r²SCAN gives the (10-10) surface of α-quartz GeO2 (top layer Ge, then O, from the bulk band edges) an E_vac − E_CBM of 5.84 eV.
HSE06 gives the (130) surface of O15Pb5Ti4Zr in Cmm2 (top layer PbO, then O, from the bulk band edges) an E_vac − E_CBM of 2.70 eV.